Simulation summary

With harmonic transition-state theory on RPBE//rev-vdW-DF2, we obtain for the reaction Ni(CH2CHCH2)(Cp)* → Ni(CH2CHCH)(Cp)* + H* on Ni/Si-terminated NiSi(111) a log10 of the forward rate constant in s⁻¹ at 200 °C of -0.7, a log10 of the forward rate constant in s⁻¹ at 300 °C of 1.7, a log10 of the forward rate constant in s⁻¹ at 400 °C of 3.4, a lg(k_rev/s⁻¹) at 300 °C, site-normalised, unit coverages of -9.0 and a log10 of the reactive sticking coefficient at 300 °C of -12.3.

Calculations on the gas-phase dissociation nacnac⁺ (rearranged) → CH3NCCHC(CH3)NCH3 + CH3⁺ (parent molecule: the neutral radical of the N,N'-dimethyl-2,4-pentanediiminato ligand) with ωB97M-V//ωB97X-D3(BJ) (remark: not checked against measurements) yield a ΔE_diss(0 K) of 7.06 eV.

Calculations on planar-constrained hexagonal h-Al0.75Sc0.25N with 8.33% of the cations replaced by Ga (in-plane cell vectors of the wurtzite phase's (0001) plane scaled by -2% biaxial strain, one special quasi-random Al32Sc12Ga4N48 cell) with r2SCAN+rVV10 yield an average Bader charge per Al atom of 2.52 e, an average Bader charge per Ga atom of 1.70 e, an average Bader charge per Sc atom of 1.84 e and an average Bader charge per N atom of -2.28 e.

With r2SCAN, we obtain for an In atom (bonded to 6 O; 3.52 Å from the defect) at interstitial H (charge -1; as H on metal; nearest metals Ga at 1.7 Å, Zn at 1.7 Å, Zn at 2.8 Å, Ga at 3.1 Å and Zn at 3.2 Å) in am-InGaZnO4 (remark: such values missed their lab check, which had only other elements; a learned potential made the glass; usually not the lowest form at this charge) a ¹¹⁵In NQCC (C_Q) of -210 MHz and an asymmetry parameter η of the electric field gradient tensor of 0.64.

With r2SCAN+rVV10, we obtain for an AbC AcB-stacked antiparallel heterobilayer of PtS2 on HfS2 (stacking listed bottom to top, anions in uppercase, layers strained to a common in-plane lattice constant) (remark: not checked against measurements) a VBM relative to the vacuum level above (at 0.25 of the way from Γ to K) of -6.522 eV, a VBM weight on layer 1 from the bottom of 20 %, a VBM weight on layer 2 from the bottom of 80 %, a CBM energy at the M point referenced to the top-surface vacuum level of -5.240 eV, a contribution of layer 1 from the bottom to the conduction band minimum of 99 % and a contribution of layer 2 from the bottom to the conduction band minimum of 1 %.

Calculations on oxygen vacancy in amorphous In–Ga–Zn–O (In:Ga:Zn = 1:3:6) (3-site average, 2 Ga + 1 Zn around O) with HSE06 (remark: a learned potential made the glass; probably too shallow; leaves out levels buried in the valence band; some of its traps are shallow in r2SCAN, and may ionise in a larger cell) yield an occupied Kohn–Sham defect level relative to the CBM, q = 0 of -2.13 eV.

Calculations on the reaction Al(EtCp)I2* → Al(EtCp)I* + I* on Al/Co-terminated CoAl(110) with harmonic transition-state theory on r2SCAN+rVV10//rev-vdW-DF2 (remark: the same calculation in rev-vdW-DF2 missed its lab check on barriers; a bond is so stretched that an adsorbate may be little more than its pieces; the barrier may be far too high, as the path may not begin at the reactant's lowest pose; the slab's lower magnetic state isn't used) yield a log10 of the forward rate constant in s⁻¹ at 200 °C of 4.5, a log10 of the forward rate constant in s⁻¹ at 300 °C of 5.8 and a log10 of the forward rate constant in s⁻¹ at 400 °C of 6.8.

With rev-vdW-DF2, we obtain for MoCl5 on the Mo/Si-terminated (110) surface of tetragonal MoSi2 a ΔZPE_ads of 0.03 eV, a q_Bader(ads) of -1.35 e, a work function shift on adsorption at 1 adsorbate per 1.25 nm² of 1.37 eV and an upper end of the adsorbate's harmonic vibrational spectrum of 343 1/cm.

Calculations on Sn-substituted Pbcn Hf0.5Zr0.5O2 (6.25% of cation sites) containing uncompensated O-site vacancies on 3.12% of O sites (no applied stress, one SQS realization with cell contents Hf15Zr15Sn2O62) with r2SCAN+rVV10 (remark: not checked against measurements) yield a shortest axis of the pseudocubic unit cell of 4.977 Å, an intermediate pseudo-cubic cell parameter of 5.173 Å and a long-axis lattice parameter of the pseudocubic cell of 5.614 Å.

Calculations on Ta(NMe2)5 adsorbed on bare Ru(0001) (coverage 0.99 per nm², intact) with r2SCAN+rVV10 (remark: this method missed its lab check; at best metastable, as a reacted form is lower in r2SCAN+rVV10) yield an E_slab+ads − E_slab − E_ads,free of -2.40 eV.

With LAK on r2SCAN geometries, we obtain for SnO2:Ti (P42/mnm, 4.17% of the Sn sublattice, [Ti] = 1.1×10²¹ cm⁻³) (neutral dopants on a regular lattice, r2SCAN cell of the dopant-free crystal, SOC off) (remark: not checked against measurements) a calculated undoped band-gap energy E_g0 of 2.197 eV and a calculated HOMO–LUMO gap of the doped supercell over the sampled k-points of 2.294 eV.

With r2SCAN+rVV10, we obtain for a 5-atom Mo cluster on bare C54-TiSi2(001) (remark: the thin slab distorts; the surface is metastable, as it has a lower form; this method missed its lab check; reactions weren't searched for, so a lower one may exist) an energy difference E(surface bonds broken) − E(lowest intact form) of -1.39 eV.

Calculations on pristine Ni(111) with r2SCAN on r2SCAN+rVV10 geometries yield a work function Φ of 4.94 eV.

With RPBE, we obtain for an N dangling bond (backed by three Ga) near the interface of SiO2 on GaN(1-100) (0.8 Å into the GaN from interface 1, total charge 0, reaction: N• + H2 → N-H + H) (remark: one path at one site in one model; not checked against measurements) a ΔE_IS vs. DB⁰ + H2(g) of 0.63 eV, a transition-state energy relative to the isolated neutral dangling bond and gas-phase H2 of 0.65 eV and a reaction energy ΔE_r with non-interacting reactants and non-interacting products of -0.16 eV.

With r2SCAN+rVV10, we obtain for a free-standing (11-20) film of 10 cation layers cut from wurtzite (P63mc) ZnO (bare) (remark: not checked against measurements) an average nearest-neighbour bond length in cation plane 1 counted inwards from the surface (mean of upper and lower faces) of 1.890 Å, an average nearest-neighbour bond length in cation plane 2 counted inwards from the surface (mean of upper and lower faces) of 1.966 Å, an average nearest-neighbour bond length in cation plane 3 counted inwards from the surface (mean of upper and lower faces) of 1.972 Å, an average nearest-neighbour bond length in cation plane 4 counted inwards from the surface (mean of upper and lower faces) of 1.970 Å and an average nearest-neighbour bond length in cation plane 5 counted inwards from the surface (mean of upper and lower faces) of 1.969 Å.

With optB88-vdW//r2SCAN+rVV10, we obtain for the reaction OH* + triazole → C2H2N3* + H2O (triazole = 1,2,4-triazole) on amorphous HfO2 surface bearing 6.7 OH groups per nm² (1.19 nm² periodic slab model) (remark: not checked against measurements; one patch of a glass that a learned potential made) a final-state energy with products adsorbed, relative to reactants at infinite separation of -0.81 eV, a reaction energy from the separated reactants to the separated products of -0.11 eV and a desorption energy E_des of the gas-phase product of 0.70 eV.

Calculations on an added Ru atom in a-Ti37Al27C36 (seeded in the largest open-volume sites and relaxed, site-averaged) with PBEsol on r2SCAN geometries (remark: not checked against measurements; a learned potential made the glass; the glass settled further at some sites) yield a solution energy referenced to bulk Ru of -0.90 eV.

With ωB97X-D3(BJ), we obtain for gaseous CH2(SiMe3)2 (name: bis(trimethylsilyl)methane) a zero-point energy E_ZP of 6.835 eV.

With r2SCAN+rVV10, we obtain for cluster of 2 Ag atoms on Co(0001) (lowest-lying isomer found, unreacted with the support) (remark: this method missed its lab check) an E_b/n relative to isolated adatoms (positive = attractive) of 0.06 eV, a single-atom removal energy, referenced to an isolated adatom on the surface of 0.12 eV, a formation energy per atom relative to the bulk metal of 0.28 eV and a cohesive energy per atom of the adsorbed cluster, including its bonding to the surface, vs. free atoms (positive = bound) of 2.89 eV.

Calculations on an O atom (neighbours Ga at 1.98 Å (which has 4 O), Ga at 2.09 Å (4 O), In at 2.14 Å (6 O), In at 2.28 Å (5 O); 2.52 Å from the defect) at an O vacancy holding two H (charge 0; as two H on metals; the missing O was bonded to 1 In and 3 Ga; nearest metals Ga at 2.1 Å, Ga at 2.1 Å, In at 2.3 Å, Ga at 2.8 Å and In at 3.5 Å) in amorphous In-Ga mixed oxide with a molar In-to-Ga ratio of 1:5 with LAK ΔSCF on r2SCAN geometries (remark: not checked against measurements; a learned potential made the glass) yield a ΔE_B(O 1s) with respect to the pristine-film O average of -0.60 eV.

With r2SCAN-D4//ωB97X-D3(BJ), we obtain for gaseous Mo(acac)2 (name: bis(acetylacetonato)molybdenum) (remark: not checked against measurements) an adiabatic ionisation potential (AIP) of 5.79 eV and a vertical EA of 0.69 eV.

With optB88-vdW//r2SCAN+rVV10, we obtain for the reaction PCl3 → PCl2* + Cl* (opening one of the surface's Si-Si bonds) on H-terminated Si(100)-(2×1), one H per surface dimer atom (1.18 nm² periodic slab model) (remark: not checked against measurements) a reaction energy to the adsorbed products relative to the separated reactants (annealed surface) of -1.06 eV.

With r2SCAN on HSE06 geometries, we obtain for the vacancy–vacancy complex (VGa–VP) in gallium phosphide (GaP) (charge +2, spin 1, about Cs symmetry, nucleus: P with 4 Ga at 2.36 to 2.37 Å, 3.87 Å from the atom with the most spin) (remark: the isotropic part lacks core polarization) an isotropic ³¹P hyperfine coupling constant of 19.5 MHz and a b(³¹P) (A∥ = a + 2b) of 8.02 MHz.

Calculations on polar orthorhombic (Pca21) ZrO2 with Sc on 6.25% of the cation sites and compensating vacancies on 1.56% of the O sites ((001) film at -2% biaxial strain, one quasi-random Zr30Sc2O63 cell) with r2SCAN+rVV10 yield a density of 6.032 g cm⁻³ and an effective IR-active phonon frequency of 321 1/cm.

With r2SCAN-D4/SMD//B3LYP-D4 with 12 explicit outer waters, we obtain for the aqueous equilibrium [Ce(H2O)9]⁴⁺ + NH3 ⇌ [Ce(NH3)(H2O)8]⁴⁺ + H2O (remark: the same calculation in ωB97M-V/SMD missed its lab check; the method's mean absolute error on like measurements is 1.9 log units) a log10 of the stability constant at 25 °C of 1.0.

Calculations on gaseous Ga(O2CH)3 (name: tris(formato)gallium) with ωB97X-D3(BJ) yield a zero-point energy E_ZP of 2.008 eV.

With LDA on rescaled PBEsol geometries, we obtain for the A step (close-packed, with a square microfacet) on the (111) surface of copper (Cu) (Fm-3m, No. 225) (unreconstructed, monatomic height) (remark: the same calculation in r2SCAN+rVV10 missed its lab check) an isolated-step energy per unit length (extrapolated from terrace widths of 5.8 to 12.4 Å) of 134.9 meV/Å.

Calculations on the vacancy–H complex (Va_O–H_i) in HZO (HfZrO4) (Pc, No. 7) (polar orthorhombic phase, Hf and Zr in alternate (001) planes, charge -1, on the O site with 2 Hf at 2.13 to 2.25 Å and 2 Zr at 2.13 to 2.26 Å, atom: Hf with 1 H at 1.98 Å and 6 O at 2.06 to 2.23 Å, 2.0 Å from the defect) with PBEsol ΔSCF on r2SCAN geometries (remark: such values missed their lab check, which had only other elements; the frozen core may make Hf's shifts 10 to 20% too large) yield an E_B(Hf 4f) − E_B(Hf 4f, perfect crystal) of -0.68 eV.

Calculations on the Ba–Ta pair (neutral atoms, isolated) (lowest-energy state found, separate α and β spatial orbitals) with scalar-relativistic r2SCAN yield an excess of α over β electrons at an interatomic distance of 2.6 Å of 5.

With r2SCAN + Boltzmann transport, we obtain for bcc Mo(110) roughened by a half-monolayer strip of its own atoms between two straight steps (step-step distance approx. 12.9 Å, in-plane cell area 70 Å²) (remark: this method missed its lab check) a complement of the specularity parameter, 1 - p (0 for specular scattering) of 0.515, a dρ/d(1/t) per surface in the thick-film limit, averaged over transport directions of 5.42 μΩ cm nm, a product of film thickness and extra resistivity from each surface of a thick film, in the [1-1-1] direction along the step edges of 3.41 μΩ cm nm and a product of film thickness and extra resistivity from each surface of a thick film, in the [1-12] direction across the step edges of 7.50 μΩ cm nm.

Calculations on the gas-phase dissociative electron attachment e⁻ + AcOH → HOCO + CH3⁻ (parent molecule: acetic acid) with CCSD(T)//ωB97X-D3(BJ) (remark: not checked against measurements) yield a thermodynamic threshold (T = 0 K) of 3.99 eV.

Calculations on monoclinic P21/c ZrO2 co-doped with Sr (3.12%) and Ta (6.25%) on the cation sublattice (no applied stress, one SQS realization with cell contents Zr29Ta2SrO64) with HSE06 (remark: not checked against measurements) yield a shortest axis of the pseudocubic unit cell of 5.156 Å, an intermediate pseudo-cubic cell parameter of 5.205 Å and a long-axis lattice parameter of the pseudocubic cell of 5.327 Å.